DFT results

crystal  symmetry  method  result
ScRu3Al2  Cmmm, no. 65  r2SCAN  bulk modulus 183 GPa
orthorhombic MnP  Pnma  r2SCAN  volume-normalised absorption cross-section of a small spherical particle in water over 400–700 nm 12 μm²/μm³; volume-normalised absorption cross-section of a small spherical particle in water over 700–1350 nm 5.1 μm²/μm³
MgMn5Cr(PO4)6  P1  r2SCAN+U  effective density of states in the valence band at 300 K 3.8e+20 cm⁻³; energy offset ΔE to the next same-spin valence band 0.04 eV; energy distance to the opposite-spin VBM 0.07 eV
Cs2CdCr4O14·2H2O  P-1, no. 2  r2SCAN  O 2p electron count per atom (filled states) 4.7; oxygen 2p band centre (filled states only, valence band top at zero) -2.09 eV; H 1s electron count per atom (filled states) 0.3; hydrogen 1s band centre (filled states only, valence band top at zero) -6.48 eV
Ba2FeSnO6  Fm-3m, no. 225  r2SCAN+U  average Bader charge of Ba 1.58 e; average Bader charge of Fe 1.98 e; average Bader charge of Sn 2.51 e; average Bader charge of O -1.28 e
Ni2Pt  Cmcm, no. 63  r2SCAN  bare Drude plasma energy 5.86 eV; minimum unscreened ħω_p over polarizations 5.64 eV; −ε′/ε″ (633 nm) 0.66; solar-weighted absorptance of an optically thick sample 27 %; T_vis of a 10 nm film 18 %; bandwidth of hyperbolic dispersion 0.00 eV
BaLaPd2In4  Amm2, no. 38  r2SCAN  real permittivity ε′ at 633 nm 0.05; imaginary part of the dielectric function at 633 nm 22
NaFeO2  Pna2_1, no. 33  r2SCAN + SOC  magnetocrystalline anisotropy K 0.029 MJ/m³; magneto-crystalline anisotropy energy E_MCA 0.0097 meV per magnetic atom
K2MoOCl5  I4mm  r2SCAN+U+rVV10 shifted to the HSE06 gap  refractive index for 589 nm light polarised normal to the c axis 1.92; refractive index at 589 nm for light polarized along c 1.98
Pb2LaF11  Ibam, no. 72  r2SCAN  average Bader charge of Pb 2.59 e; average Bader charge of La 2.45 e; average Bader charge of F -0.69 e
VFeAs2  Pmn2_1, no. 31  r2SCAN  average Bader charge of V 1.14 e; average Bader charge of Fe 0.43 e; average Bader charge of As -0.78 e
MgSnAsP  Cc, no. 9  r2SCAN + SOC  E_g (r2SCAN+SOC) 1.36 eV